Simulation summary

Formula; Symmetry; Method; Result
HgCdTe2(210) surface; F-43m; r2SCAN+rVV10; surface energy γ 0.4 J/m^2
full-Heusler Co2MnSi; -; r²SCAN; "theoretical density 7.67 g cm⁻³; energy relative to competing phases -123 meV atom⁻¹; energy of cohesion 4.81 eV/atom; Fermi-level density of states 0.28 per eV per atom"
Ge2Po3; R-3m; r²SCAN; enthalpy of formation 0.1 eV/atom
AcCd2Ga2; I4/mmm; r²SCAN; calculated energy band gap 0.0 eV
In6MoO12; R3; r²SCAN; "r2SCAN-BTE κ_l ∥ a at 300 K 3.23 W/(m·K); phonon thermal conductivity along b at 300 K from r²SCAN Boltzmann transport calculations 3.23 W/(m·K); c-axis phonon thermal conductivity κ_ph at T = 300 K (Boltzmann transport equation, r²SCAN meta-GGA) 3.44 W/(m·K); κ-weighted median phonon MFP (r2SCAN, BTE, 300 K) 49.2 nm; average LTC at 300 K excluding isotope scattering, from r2SCAN Boltzmann transport calculations 3.31 W/(m·K); proportion of heat-carrying phonon scattering due to four-phonon interactions in an r2SCAN BTE calculation at 300 K 13.0 %"
Ba3Nb3W2O15; P4/m; optB86b-vdW; "theoretical density 6.86 g cm⁻³; energy relative to competing phases 26 meV atom⁻¹; Fermi-level density of states 0.15 per eV per atom"
ZnBe2Se3; Cc; r2SCAN+rVV10; cell volume per atom 19 Å³/atom
NaCuInAlTe4; I-4; r2SCAN+rVV10; "shear modulus G 12 GPa; E-modulus 33 GPa"